DFT results

| crystal | space group | theory | remark | hole effective mass (harmonic mean over directions) [m₀] |
|---|---|---|---|---|
| In2SMoO8 | Cmmm | r2SCAN | doubtful | 1.064 |